Computed values

We ran GFN1-xTB (tight binding) on AuRh₈ [I4/mmm] (-2% biaxial strain parallel to (001)) and found that its average volume per atom is 14 Å^3/atom. We ran HSE on TlCu3Se2 [C2/m] (+3% biaxial strain in the (001) plane) and found that its average volume per atom is 21 Å^3/atom. When wurtzite indium arsenide [P6₃mc] ([0001] axis strained uniaxially by +3%) is calculated with r²SCAN, the average lateral strain is -0.545 %. When AlRhCa₂O₆ [C2/m] is calculated with r²SCAN, the calculated electronic band gap is 0.0 eV. We ran GGA-PBEsol on AuNb [P4/mmm] (-1% biaxial strain parallel to (001)) (remark: doubtful) and found that its ΔE vs. the undeformed cell is 2.017 meV atom⁻¹. We ran HSE on La4Zn2Al [R-3m] and found that its average volume per atom is 30 Å^3/atom. We ran GGA-PBEsol on Hf4InC2As [P-6m2] and found that its power reflection coefficient at 589 nm is 48.38 %, its index of refraction n for 589 nm light is 3.290, its optical extinction coefficient at a wavelength of 589 nm is 2.663, its index of refraction n for 193 nm light is 1.952 and its optical extinction coefficient at a wavelength of 193 nm is 2.052. We ran GGA-PBEsol on ordered TiMnCoGa₀.₅Al₀.₅ [P4̄m2] and found that its elastic stiffness c44 is 119.4 GPa, its Hill-averaged Poisson ratio is 0.280, its polycrystalline longitudinal sound velocity is 6.808 km/s, its polycrystalline transverse sound velocity is 3.762 km/s and its Debye temperature from elastic wave velocities is 543.6 K. We ran rev-vdW-DF2 on PtTiTe₄ [P2/m] (at p = 0.5 GPa) and found that its average volume per atom is 26 Å^3/atom. We ran r²SCAN on In₂CaTe₄ [I422] and found that its direction-averaged hole mass mh (harmonic mean) is 0.498 m₀. When PdIrScB₂ [I4̄m2] is calculated with r²SCAN, the elastic stiffness c33 is 375.2 GPa, the elastic stiffness c44 is 125.7 GPa, the Hill-averaged Poisson ratio is 0.263, the polycrystalline longitudinal sound velocity is 6.356 km/s, the polycrystalline transverse sound velocity is 3.602 km/s and the Debye temperature from elastic wave velocities is 517.5 K. We ran SCAN+rVV10 on MnRbS₂ [I4̄m2] (remark: not the ground state) and found that its average volume per atom is 24 Å^3/atom. When B₃AlNAs₃ [P3m1] is calculated with r²SCAN, the mean density of states in a window of roughly ±0.2 eV centred on EF is 0.114 states/eV per atom. We ran GGA-PBEsol on PdHf₂O [Cmcm] and found that its formation energy per atom is -1.6 eV/atom. We ran r²SCAN on Al₂MnGeO₆ [R3] and found that its formation energy per atom is -2.6 eV/atom. When ZrAu₂K₂Te₄ [C222] (ordered, space group C222, 100% unlike pairs) is calculated with PET-MAD-S 1.6 (machine-learned potential), the average volume per atom is 33 Å^3/atom. We ran HSE on Mg3Sc2O6 [R3m] (on the lattice of Mg3Ga2O6) and found that its mean nearest-neighbour distance is 1.923 Å and its average distance from the Sc site to its first coordination shell is 2.036 Å. When A-type Y2O3 [P-3m1] is calculated with QSGW, the calculated lowest direct bandgap is 7.314 eV. As measured, Y2O3 (Ia-3) has a band gap of 5.6 eV (approximate). When D022 niobium trialuminide (-2% biaxial strain parallel to (110)) is calculated with revTPSS, the average volume per atom is 15 Å^3/atom. We ran r²SCAN on SnAg₂SrS₃Se [P1] ([010] axis strained uniaxially by +0.75%) and found that its ΔE vs. the undeformed cell is 0.109 meV atom⁻¹ and its uniaxial tensile stress (negative in compression) is 0.234 GPa. When Rb₂SeCl₆ [Fm3̄m] is calculated with GGA-PBEsol, the elastic stiffness c44 is 9.22 GPa, the Hill-averaged Poisson ratio is 0.265, the polycrystalline longitudinal sound velocity is 2.794 km/s, the polycrystalline transverse sound velocity is 1.581 km/s and the Debye temperature from elastic wave velocities is 173.4 K. When NbTaZnSr₃O₉ [P3m1] is calculated with evGW0@r2SCAN, the calculated electronic band gap is 5.2 eV. When V5Rh6Ni [Immm] (-2% uniaxial strain along [100]) is calculated with PET-MAD-S 1.6 (machine-learned potential), the average volume per atom is 13 Å^3/atom. We ran GGA-PBEsol on NbMgSr₂O₆ [C2/m] (-1.5% biaxial strain parallel to (001)) and found that its mean density of states in a window of roughly ±0.2 eV centred on EF is 0.756 states/eV per atom, its ΔE vs. the undeformed cell is 4.568 meV atom⁻¹ and its mean biaxial stress (tension positive) is -3.499 GPa.